First-principles data

1. HNiOF in R3m, Pd at the Ni position (Pd_{Ni}), site fraction 1/7: PBEsol+SOC (remark: doubtful: the run may have ended in a false, metastable or unconverged electronic or spin state) net spin magnetization integrated over the cell 9.994 Bohr magnetons
2. Mg2Zn2S3Te in P3m1, neutral native Zn interstitial (Zn_{i}), 32-atom host supercell: MS-B86bl (remark: doubtful) net spin magnetization integrated over the cell 0.112 Bohr magnetons, largest local magnetic moment (spin contribution) 0.026 Bohr magnetons
3. Cd5Zn3S7Se in P3m1, neutral missing Cd atom (v_{Cd}) (site 3 of 5), 48-atom host supercell: r²SCAN+D4 (remark: doubtful) net spin magnetization integrated over the cell 0.417 Bohr magnetons, largest local magnetic moment (spin contribution) 0.097 Bohr magnetons
4. Ga4Se3S in C2/m, neutral Se-on-Ga antisite (Se_{Ga}) (site 4 of 4), 32-atom host supercell: r²SCAN+rVV10 net spin magnetization integrated over the cell 1 Bohr magnetons, largest local magnetic moment (spin contribution) 0.379 Bohr magnetons
5. chalcopyrite AgGaS2, Fe at the Ga position (Fe_{Ga}), site fraction 1/8: GGA-PBEsol net spin magnetization integrated over the cell 5.001 Bohr magnetons, largest local magnetic moment (spin contribution) 3.397 Bohr magnetons
6. FrAg2CuSe2 in C2/m, Pb substituting for Ag, 1 in 8: r²SCAN net spin magnetization integrated over the cell 1 Bohr magnetons, largest local magnetic moment (spin contribution) 0.273 Bohr magnetons
7. rhombohedral LiNbO3 in R3c, Ir at the Nb position (Ir_{Nb}), site fraction 1/8: r²SCAN net spin magnetization integrated over the cell 2 Bohr magnetons, largest local magnetic moment (spin contribution) 0.928 Bohr magnetons
8. Mg2CdHgSe4 in P3m1, Li substituting for Cd, 1 in 4: TASK (remark: doubtful: the moment doesn't fit the electron count, so bands are partly filled on this k-mesh) net spin magnetization integrated over the cell 0.569 Bohr magnetons, largest local magnetic moment (spin contribution) 0.060 Bohr magnetons